DFT results

* clean Mo(110), reaction MoCl5 → MoCl4* + Cl* at a full inhibitor layer of (dimethylamino)dimethyl(octyl)silane (bound by SiMe2(nOct)(NMe2) → SiC12H28N* + ½ H2; 2.6 per nm²), supercell area of 1.54 nm²: r2SCAN+rVV10 (remark: not checked against measurements; from a constrained structure, not a true saddle; the adsorbed precursor is ionized, so this holds only at about one per cell) activation energy from the adsorbed state 1.25 eV